{"formula": "hexagonal ZnAgHf", "sg": "P-62m, hexagonal", "case": "neutral Ag vacancy defect (Vac_Ag) (next to 2 Ag, 3 Hf and 6 Zn), pure-element reservoirs, 27-atom supercell", "xc": "GGA-PBEsol", "defect formation enthalpy ΔHf [eV]": 1.2}
{"formula": "monoclinic SnBePAs", "sg": "Cc, monoclinic", "case": "neutral As vacancy defect (Vac_As), pure-element reservoirs, 32-atom supercell", "xc": "HSE", "remark": "doubtful: it includes the strain energy of another functional's geometry", "defect formation enthalpy ΔHf [eV]": 2.4}
{"formula": "trigonal Co8MoNb3", "sg": "P3m1, trigonal", "case": "neutral Nb vacancy defect (Vac_Nb) (next to 12 Co, 1 Mo and 3 Nb), pure-element reservoirs, 36-atom supercell", "xc": "GGA-PBEsol", "defect formation enthalpy ΔHf [eV]": 2.9}
{"formula": "tetragonal Ni5GeAs", "sg": "P4/mmm, tetragonal", "case": "neutral Ge vacancy defect (Vac_Ge), pure-element reservoirs, 28-atom supercell", "xc": "GGA-PBEsol", "defect formation enthalpy ΔHf [eV]": 3.0}
{"formula": "orthorhombic Hg3MgSe2Te2", "sg": "Pmm2, orthorhombic", "case": "neutral interstitial Cu atom (Cu_i), pure-element reservoirs, 32-atom supercell", "xc": "r2SCAN+rVV10", "defect formation enthalpy ΔHf [eV]": 1.3}
{"formula": "LaCu10In", "sg": "Pmmm", "case": "neutral Cu vacancy (site 4 of 5), 24-atom cell, from the pure elements", "xc": "GGA-PBEsol", "defect formation enthalpy ΔHf [eV]": 0.7}
{"formula": "monoclinic In3Sc2Y2N7", "sg": "C2/m, monoclinic", "case": "neutral Y vacancy defect (Vac_Y), pure-element reservoirs, 42-atom supercell", "xc": "r²SCAN", "defect formation enthalpy ΔHf [eV]": 8.8}
{"formula": "orthorhombic Ta2MgS4", "sg": "Imm2, orthorhombic", "case": "neutral S vacancy defect (Vac_S) (4-fold site), pure-element reservoirs, 35-atom supercell", "xc": "HSE", "remark": "doubtful: it includes the strain energy of another functional's geometry", "defect formation enthalpy ΔHf [eV]": 3.8}
{"formula": "orthorhombic VMo3S4Te4", "sg": "Imm2, orthorhombic", "case": "neutral Mo vacancy defect (Va_Mo) (4-fold site), pure-element reservoirs, 24-atom supercell", "xc": "HSE", "remark": "doubtful: it includes the strain energy of another functional's geometry", "defect formation enthalpy ΔHf [eV]": 3.8}
{"formula": "orthorhombic Pb4S3Se", "sg": "Cmmm, orthorhombic", "case": "neutral S antisite on the Pb site (S_Pb) (next to 4 S and 2 Se), pure-element reservoirs, 32-atom supercell", "xc": "GGA-PBEsol", "defect formation enthalpy ΔHf [eV]": 2.6}
{"formula": "pentlandite Co8FeS8", "case": "neutral S vacancy defect (Vac_S) (5-fold site), pure-element reservoirs, 34-atom supercell", "xc": "r²SCAN", "remark": "doubtful: the cell isn't fully relaxed", "defect formation enthalpy ΔHf [eV]": 4.3}
{"formula": "spinel In2CdSe4", "sg": "Fd-3m, cubic", "case": "neutral Cd vacancy defect (Vac_Cd), pure-element reservoirs, 28-atom supercell", "xc": "LDA", "remark": "doubtful: it includes the strain energy of another functional's geometry", "defect formation enthalpy ΔHf [eV]": 3.0}